Relaxed structures from a DFT study of Ti(NMe2)4 adsorbed on bare Ta(110)

They can include metastable forms and reference structures, such as a clean host or a free molecule. Learned potentials proposed many of the starting structures, and made any amorphous part.

A slab (C8H24N4Ta64Ti), relaxed in r2SCAN+rVV10 with the first 32 atoms held:
101
Lattice="11.4097 0 0 -3.8032 10.7572 0 0 0 31" pbc="T T F"
Ta 0.951 1.345 5
Ta 3.803 1.345 5
Ta 6.656 1.345 5
Ta 9.508 1.345 5
Ta 0 4.034 5
Ta 2.852 4.034 5
Ta 5.705 4.034 5
Ta 8.557 4.034 5
Ta -0.951 6.723 5
Ta 1.902 6.723 5
Ta 4.754 6.723 5
Ta 7.606 6.723 5
Ta -1.902 9.412 5
Ta 0.951 9.412 5
Ta 3.803 9.412 5
Ta 6.656 9.412 5
Ta 0 0 7.329
Ta 2.852 0 7.329
Ta 5.705 0 7.329
Ta 8.557 0 7.329
Ta -0.951 2.689 7.329
Ta 1.902 2.689 7.329
Ta 4.754 2.689 7.329
Ta 7.606 2.689 7.329
Ta -1.902 5.379 7.329
Ta 0.951 5.379 7.329
Ta 3.803 5.379 7.329
Ta 6.656 5.379 7.329
Ta -2.852 8.068 7.329
Ta 0 8.068 7.329
Ta 2.852 8.068 7.329
Ta 5.705 8.068 7.329
Ta 3.797 1.347 9.619
Ta 6.65 1.337 9.618
Ta 9.51 1.344 9.649
Ta 0.945 1.355 9.635
Ta 2.841 4.036 9.635
Ta 1.903 6.723 9.649
Ta 4.764 6.715 9.635
Ta 0.955 9.421 9.618
Ta 3.819 9.401 9.637
Ta 6.666 9.406 9.636
Ta -0.01 4.041 9.705
Ta 5.712 4.04 9.667
Ta 8.541 4.034 9.661
Ta -0.957 6.738 9.661
Ta 7.621 6.713 9.705
Ta -1.906 9.403 9.668
Ta 2.866 0.02 11.845
Ta 4.74 2.667 11.842
Ta 7.553 2.681 11.835
Ta -0.019 8.125 11.832
Ta 5.707 8.064 11.826
Ta 5.704 -0.001 11.886
Ta 8.531 0.014 11.882
Ta 11.396 0.012 11.851
Ta 10.483 2.562 11.947
Ta 1.907 2.687 11.886
Ta 1.081 5.401 11.944
Ta 3.789 5.387 11.852
Ta 2.831 8.088 11.881
Ta 9.467 5.406 11.992
Ta 6.674 5.407 12.198
Ta 8.527 8.039 12.206
H 0.238 6.399 13.829
H 9.297 3.018 13.862
N -1.341 4.991 14.134
H -0.394 3.103 14.404
H 0.76 4.768 14.402
N 6.547 5.196 14.409
N -2.761 8.218 14.418
H 7.361 3.223 14.493
C 10.021 3.576 14.508
C -0.031 5.536 14.493
H -0.629 8.166 14.525
Ti 8.389 6.157 14.597
H 4.45 5.387 14.684
H 7.7 10.094 14.718
H 5.633 3.325 14.816
H 5.336 6.909 14.796
H 6.609 8.711 14.793
H -1.348 9.739 14.851
C 6.593 3.835 14.973
C 5.384 5.848 15.043
C -1.481 8.659 14.999
C 7.611 9.05 15.057
H 9.667 3.382 15.526
H 0.032 5.959 15.501
H 6.809 3.869 16.05
H 5.413 5.721 16.132
H -1.449 8.438 16.076
H 7.729 9.047 16.148
N 8.746 5.907 16.515
H 6.993 7.079 16.714
H -0.933 4.747 16.846
C 7.742 6.571 17.326
C -1.708 5.278 17.394
H 7.204 5.859 17.972
H -1.21 6.017 18.042
H 8.189 7.333 17.985
H 9.214 4.552 18.065

A slab (C8H24N4Ta64Ti), relaxed in r2SCAN+rVV10 with the first 32 atoms held:
101
Lattice="11.4097 0 0 -3.8032 10.7572 0 0 0 31" pbc="T T F"
Ta 0.951 1.345 5
Ta 3.803 1.345 5
Ta 6.656 1.345 5
Ta 9.508 1.345 5
Ta 0 4.034 5
Ta 2.852 4.034 5
Ta 5.705 4.034 5
Ta 8.557 4.034 5
Ta -0.951 6.723 5
Ta 1.902 6.723 5
Ta 4.754 6.723 5
Ta 7.606 6.723 5
Ta -1.902 9.412 5
Ta 0.951 9.412 5
Ta 3.803 9.412 5
Ta 6.656 9.412 5
Ta 0 0 7.329
Ta 2.852 0 7.329
Ta 5.705 0 7.329
Ta 8.557 0 7.329
Ta -0.951 2.689 7.329
Ta 1.902 2.689 7.329
Ta 4.754 2.689 7.329
Ta 7.606 2.689 7.329
Ta -1.902 5.379 7.329
Ta 0.951 5.379 7.329
Ta 3.803 5.379 7.329
Ta 6.656 5.379 7.329
Ta -2.852 8.068 7.329
Ta 0 8.068 7.329
Ta 2.852 8.068 7.329
Ta 5.705 8.068 7.329
Ta 0.944 1.337 9.618
Ta 3.804 1.345 9.649
Ta 9.502 1.348 9.619
Ta 6.649 1.356 9.635
Ta 8.545 4.036 9.635
Ta -0.942 6.715 9.635
Ta 7.607 6.723 9.649
Ta -1.887 9.402 9.637
Ta 0.961 9.406 9.636
Ta 6.66 9.421 9.618
Ta 0.006 4.04 9.667
Ta 2.836 4.035 9.661
Ta 5.694 4.041 9.705
Ta 1.915 6.713 9.705
Ta 4.747 6.738 9.661
Ta 3.798 9.404 9.668
Ta 8.57 0.02 11.844
Ta 1.846 2.683 11.834
Ta 10.444 2.667 11.842
Ta 0.001 8.065 11.826
Ta 5.686 8.124 11.832
Ta 2.825 0.014 11.882
Ta 5.69 0.013 11.851
Ta 11.408 0 11.885
Ta 4.777 2.562 11.947
Ta 7.61 2.687 11.886
Ta 6.784 5.4 11.945
Ta 9.491 5.388 11.852
Ta 8.535 8.088 11.882
Ta 3.76 5.408 11.994
Ta 0.967 5.41 12.199
Ta 2.822 8.04 12.205
H 5.938 6.395 13.841
H 3.58 3.021 13.854
N 4.355 4.992 14.137
H 5.294 3.101 14.411
H 6.454 4.762 14.409
N 0.833 5.209 14.41
N 2.944 8.223 14.416
H 1.637 3.232 14.505
C 4.301 3.577 14.507
C 5.665 5.532 14.501
H 5.076 8.162 14.525
Ti 2.678 6.163 14.597
H -1.264 5.415 14.682
H 2.007 10.107 14.708
H -0.091 3.344 14.822
H -0.368 6.931 14.789
H 0.907 8.732 14.787
H 4.364 9.74 14.846
C 0.87 3.85 14.979
C -0.327 5.871 15.04
C 4.226 8.661 14.997
C 1.911 9.066 15.051
H 3.936 3.381 15.521
H 5.727 5.949 15.512
H 1.083 3.888 16.057
H -0.299 5.748 16.13
H 4.256 8.442 16.074
H 2.028 9.066 16.142
N 3.029 5.913 16.516
H 1.287 7.102 16.708
H 4.748 4.737 16.853
C 2.03 6.588 17.322
C 3.971 5.268 17.398
H 1.482 5.883 17.968
H 2.483 7.347 17.981
H 3.471 4.539 18.057
H 4.467 5.997 18.059

A slab (C8H24N4Ta64Ti), relaxed in r2SCAN+rVV10 with the first 32 atoms held:
101
Lattice="11.4097 0 0 -3.8032 10.7572 0 0 0 31" pbc="T T F"
Ta 0.951 1.345 5
Ta 3.803 1.345 5
Ta 6.656 1.345 5
Ta 9.508 1.345 5
Ta 0 4.034 5
Ta 2.852 4.034 5
Ta 5.705 4.034 5
Ta 8.557 4.034 5
Ta -0.951 6.723 5
Ta 1.902 6.723 5
Ta 4.754 6.723 5
Ta 7.606 6.723 5
Ta -1.902 9.412 5
Ta 0.951 9.412 5
Ta 3.803 9.412 5
Ta 6.656 9.412 5
Ta 0 0 7.329
Ta 2.852 0 7.329
Ta 5.705 0 7.329
Ta 8.557 0 7.329
Ta -0.951 2.689 7.329
Ta 1.902 2.689 7.329
Ta 4.754 2.689 7.329
Ta 7.606 2.689 7.329
Ta -1.902 5.379 7.329
Ta 0.951 5.379 7.329
Ta 3.803 5.379 7.329
Ta 6.656 5.379 7.329
Ta -2.852 8.068 7.329
Ta 0 8.068 7.329
Ta 2.852 8.068 7.329
Ta 5.705 8.068 7.329
Ta 0.948 1.337 9.617
Ta 6.644 1.349 9.636
Ta 9.496 1.354 9.64
Ta 0.001 4.032 9.643
Ta 8.548 4.042 9.636
Ta -0.939 6.724 9.635
Ta -1.899 9.411 9.621
Ta 0.953 9.402 9.635
Ta 3.807 9.411 9.647
Ta 6.661 9.416 9.621
Ta 3.807 1.362 9.672
Ta 2.863 4.031 9.665
Ta 5.695 4.041 9.7
Ta 1.911 6.713 9.699
Ta 4.766 6.713 9.661
Ta 7.598 6.713 9.674
Ta 1.929 2.657 11.819
Ta 7.624 2.67 11.819
Ta -1.885 5.373 11.847
Ta -2.838 8.09 11.844
Ta 5.732 8.057 11.828
Ta -0.957 10.74 11.84
Ta 0.001 -0.001 11.879
Ta -0.915 2.676 11.882
Ta -0.019 8.076 11.896
Ta 2.816 8.182 11.905
Ta 1.921 10.736 11.852
Ta 4.789 10.733 11.888
Ta 0.823 5.367 11.951
Ta 3.824 5.388 12.044
Ta 4.801 2.732 12.209
Ta 6.615 5.316 12.202
H 1.661 4.321 14.119
H 1.148 6.065 14.085
N 3.243 5.754 14.203
N 4.706 2.498 14.408
N 6.797 5.472 14.415
H 6.273 7.54 14.383
H 2.625 7.785 14.385
C 1.883 5.326 14.508
H 2.574 2.493 14.568
H 7.909 3.672 14.637
Ti 4.923 4.562 14.634
H 4.361 7.509 14.639
H 3.333 0.904 14.655
H 6.762 2.055 14.738
H 8.875 5.141 14.699
C 3.378 7.083 14.812
H 7.942 7.207 14.812
H 5.681 0.681 14.907
C 3.448 1.956 14.949
C 6.913 6.847 14.936
C 7.913 4.698 14.999
C 5.78 1.759 15.101
H 1.647 5.327 15.579
H 3.191 7.047 15.894
H 3.441 2.002 16.044
H 6.641 6.913 15.997
H 7.878 4.689 16.094
H 5.72 1.93 16.185
H 2.787 3.972 16.525
N 4.782 4.684 16.609
C 3.522 4.333 17.24
H 6.66 5.382 17.285
C 5.688 5.084 17.664
H 3.083 5.195 17.768
H 3.659 3.54 17.992
H 5.281 5.933 18.237
H 5.847 4.266 18.384

The free adsorbate (C8H24N4Ti), relaxed in r2SCAN+rVV10:
37
C8H24N4Ti
Ti -0.001 0.019 0.007
C -2.314 -0.476 -1.721
N -1.629 -0.852 -0.504
C -2.35 -1.858 0.239
H -2.43 -1.334 -2.4
H -3.323 -0.087 -1.516
H -1.757 0.298 -2.254
H -3.357 -1.511 0.519
H -1.819 -2.114 1.156
H -2.479 -2.778 -0.35
C -1.232 2.591 -0.095
N -0.055 1.857 -0.505
C 0.843 2.646 -1.311
H -1.8 2.967 -0.96
H -1.904 1.951 0.486
H -0.975 3.458 0.531
H 1.71 2.053 -1.604
H 1.201 3.533 -0.766
H 0.353 3.008 -2.228
C 0.166 0.866 2.922
N 0.271 -0.144 1.897
C 0.714 -1.416 2.424
H -0.157 1.816 2.493
H 1.13 1.035 3.425
H -0.557 0.58 3.7
H 0.82 -2.152 1.622
H 1.689 -1.329 2.928
H 0.003 -1.821 3.16
C 2.778 -0.559 -0.467
N 1.433 -0.832 -0.926
C 1.4 -1.794 -1.999
H 3.28 -1.471 -0.111
H 3.401 -0.135 -1.269
H 2.767 0.159 0.358
H 1.844 -2.755 -1.695
H 0.372 -1.98 -2.311
H 1.967 -1.442 -2.874

A slab (C8H24N4Ta64Ti), relaxed in rev-vdW-DF2 with the first 32 atoms held:
101
Lattice="11.4314 0 0 -3.8105 10.7776 0 0 0 31.0589" pbc="T T F"
Ta 0.953 1.348 5.009
Ta 3.81 1.348 5.009
Ta 6.669 1.348 5.009
Ta 9.526 1.348 5.009
Ta 0 4.042 5.009
Ta 2.857 4.042 5.009
Ta 5.716 4.042 5.009
Ta 8.573 4.042 5.009
Ta -0.953 6.736 5.009
Ta 1.906 6.736 5.009
Ta 4.763 6.736 5.009
Ta 7.621 6.736 5.009
Ta -1.906 9.43 5.009
Ta 0.953 9.43 5.009
Ta 3.81 9.43 5.009
Ta 6.669 9.43 5.009
Ta 0 0 7.343
Ta 2.857 0 7.343
Ta 5.716 0 7.343
Ta 8.573 0 7.343
Ta -0.953 2.694 7.343
Ta 1.906 2.694 7.343
Ta 4.763 2.694 7.343
Ta 7.621 2.694 7.343
Ta -1.906 5.389 7.343
Ta 0.953 5.389 7.343
Ta 3.81 5.389 7.343
Ta 6.669 5.389 7.343
Ta -2.857 8.083 7.343
Ta 0 8.083 7.343
Ta 2.857 8.083 7.343
Ta 5.716 8.083 7.343
Ta 0.947 1.341 9.638
Ta 9.522 1.348 9.638
Ta 6.67 9.436 9.64
Ta 3.811 1.352 9.668
Ta 6.662 1.358 9.655
Ta 5.699 4.049 9.71
Ta 8.561 4.042 9.656
Ta 0.015 4.053 9.688
Ta 2.849 4.055 9.69
Ta -0.938 6.726 9.659
Ta 1.921 6.727 9.714
Ta 4.746 6.743 9.682
Ta 7.617 6.736 9.664
Ta -1.891 9.42 9.66
Ta 0.965 9.421 9.661
Ta 3.802 9.416 9.689
Ta 1.869 2.696 11.845
Ta 5.694 8.101 11.845
Ta 2.832 0.021 11.9
Ta 5.701 0.024 11.869
Ta 8.582 0.013 11.861
Ta 7.629 2.682 11.92
Ta 10.466 2.679 11.856
Ta 6.776 5.38 11.919
Ta 9.506 5.397 11.869
Ta -0.016 8.087 11.856
Ta 8.548 8.101 11.899
Ta 7.615 10.775 11.898
Ta 4.795 2.595 11.954
Ta 3.808 5.424 12.084
Ta 0.987 5.434 12.212
Ta 2.815 8.043 12.225
H 3.561 3.054 14.006
N 4.311 5.043 14.274
H 6.448 5.036 14.307
H 5.319 3.173 14.42
N 0.785 5.215 14.415
N 2.863 8.3 14.436
H 1.634 3.249 14.527
H 5.693 6.655 14.492
C 4.312 3.614 14.614
H 5.002 8.411 14.551
H 1.817 10.153 14.64
H -1.328 5.38 14.658
Ti 2.61 6.221 14.666
H 0.782 8.715 14.747
H -0.115 3.325 14.813
C 5.585 5.599 14.76
H -0.456 6.925 14.767
H 4.158 9.919 14.921
C 0.84 3.855 14.99
C -0.397 5.86 15.028
C 4.108 8.82 15.043
C 1.77 9.111 15.021
H 4.06 3.392 15.668
H 5.714 5.5 15.853
H 1.03 3.901 16.081
H -0.381 5.742 16.127
H 4.15 8.573 16.123
H 1.863 9.159 16.121
N 2.734 6.078 16.643
H 1.016 7.33 16.807
H 4.359 4.775 17.047
C 1.742 6.795 17.432
C 3.595 5.363 17.563
H 1.169 6.103 18.084
H 2.219 7.542 18.101
H 3.011 4.665 18.201
H 4.117 6.058 18.254

A slab (C8H24N4Ta64Ti), relaxed in vdW-DF2 with the first 32 atoms held:
101
Lattice="11.7143 0 0 -3.9048 11.0444 0 0 0 31.8277" pbc="T T F"
Ta 0.976 1.381 5.133
Ta 3.905 1.381 5.133
Ta 6.834 1.381 5.133
Ta 9.762 1.381 5.133
Ta 0 4.142 5.133
Ta 2.928 4.142 5.133
Ta 5.857 4.142 5.133
Ta 8.786 4.142 5.133
Ta -0.976 6.902 5.133
Ta 1.953 6.902 5.133
Ta 4.881 6.902 5.133
Ta 7.809 6.902 5.133
Ta -1.953 9.663 5.133
Ta 0.976 9.663 5.133
Ta 3.905 9.663 5.133
Ta 6.834 9.663 5.133
Ta 0 0 7.525
Ta 2.928 0 7.525
Ta 5.857 0 7.525
Ta 8.786 0 7.525
Ta -0.976 2.761 7.525
Ta 1.953 2.761 7.525
Ta 4.881 2.761 7.525
Ta 7.809 2.761 7.525
Ta -1.953 5.523 7.525
Ta 0.976 5.523 7.525
Ta 3.905 5.523 7.525
Ta 6.834 5.523 7.525
Ta -2.928 8.283 7.525
Ta 0 8.283 7.525
Ta 2.928 8.283 7.525
Ta 5.857 8.283 7.525
Ta 0.971 1.378 9.878
Ta 3.9 1.387 9.9
Ta 6.832 1.391 9.89
Ta 9.763 1.379 9.874
Ta 8.776 4.14 9.889
Ta 0.022 4.155 9.934
Ta 2.926 4.17 9.932
Ta 5.845 4.151 9.931
Ta -0.961 6.888 9.895
Ta 4.853 6.896 9.931
Ta 7.802 6.905 9.9
Ta 3.899 9.639 9.934
Ta -1.938 9.654 9.902
Ta 0.994 9.655 9.896
Ta 6.834 9.669 9.878
Ta 1.967 6.893 9.976
Ta 5.852 0.026 12.149
Ta 8.795 0.018 12.145
Ta 10.725 2.745 12.144
Ta 1.939 2.791 12.122
Ta 9.736 5.519 12.15
Ta -0.007 8.287 12.128
Ta 5.823 8.288 12.121
Ta 2.902 0.024 12.188
Ta 4.921 2.677 12.18
Ta 7.823 2.752 12.21
Ta 6.927 5.512 12.18
Ta 8.755 8.3 12.188
Ta -3.903 11.043 12.182
Ta 3.888 5.537 12.48
Ta 1.007 5.581 12.575
Ta 2.88 8.236 12.576
N 4.305 5.249 14.802
N 0.724 5.439 14.84
N 2.904 8.551 14.842
H 3.356 3.33 14.931
H 6.438 5.171 14.948
H 5.773 6.808 14.935
H 5.121 3.278 14.961
H 1.424 3.412 15.022
H -1.392 5.738 15.04
H 5.047 8.601 15.035
H 1.885 10.43 15.043
H -0.445 7.221 15.148
H 0.825 9.024 15.142
Ti 2.593 6.449 15.15
H -0.294 3.619 15.328
C 4.238 3.839 15.306
C 5.606 5.801 15.302
H 4.253 10.139 15.339
C -0.455 6.167 15.421
C 1.808 9.4 15.421
C 0.692 4.077 15.473
C 4.166 9.055 15.483
H 4.23 3.79 16.401
H 5.656 5.816 16.397
H -0.467 6.07 16.512
H 1.889 9.442 16.512
H 0.893 4.15 16.551
H 4.162 8.839 16.56
N 2.553 6.475 17.177
H 0.8 7.694 17.3
H 4.256 5.294 17.675
C 1.518 7.195 17.945
C 3.456 5.848 18.155
H 0.96 6.506 18.598
H 1.97 7.96 18.597
H 2.91 5.148 18.808
H 3.918 6.603 18.811
